Calculated properties

crystal, symmetry, case, theory, remark, result
IrRh4In5(101) surface, No. 123, 12.2 Å thick layer, MACE-MPA-0 (machine-learned potential), -, surface energy per unit area 1.66 J/m²
RuPt(110) surface, No. 123, 9.5 Å thick layer, r2SCAN, -, electronic density of states near the Fermi level (within about 0.2 eV) 1.365 states/eV per atom
W3MoC4(100) surface, No. 44, 7.2 Å thick layer, HSE06, doubtful, electronic density of states near the Fermi level (within about 0.2 eV) 0.249 states/eV per atom
zircon-type EuCrO4, -, -, SOGGA, -, largest local magnetic moment (spin contribution) 6.300 Bohr magnetons
MgScHf, No. 129, -, PET-OMat-S (machine-learned potential), -, VRH shear modulus G 28.72 GPa; modulus of elasticity (Hill average) 73.92 GPa; C11 104.5 GPa; C12 25.66 GPa; C13 48.74 GPa; C33 67.51 GPa
Ga2Te5 (digallium pentatelluride), No. 87, "Cr(Ga), substitution level 1/8", r2SCAN, -, cell spin magnetic moment 3 Bohr magnetons; largest local magnetic moment (spin contribution) 3.417 Bohr magnetons
Sr2Pd5Au5, No. 47, "Na(Sr) (next to 6 Au and 12 Pd), substitution level 1/4", r2SCAN, -, substitution energy 2.27 eV
FeCo2Pt(110) surface, No. 99, 3.7 Å thick layer, HSE06, doubtful: it includes the strain energy of another functional's geometry, surface energy per unit area 1.89 J/m²
Co6Ga5Ge, No. 65, -, PBEsol, -, incompressibility 198 GPa
BaAlGe, No. 194, "Rb(Ba) (site 1 of 2), substitution level 1/16", HISS, -, electronic density of states near the Fermi level (within about 0.4 eV) 0.383 states/eV per atom
Zr4NbZn3, No. 123, -, PBEsol, -, C33 138.7 GPa; C44 62.98 GPa; VRH Poisson's ratio 0.344
Si (silicon), No. 12, "(010) slab, 7.7 Å layer with hydrogen surface passivation", r2SCAN, -, electron affinity χ 3.06 eV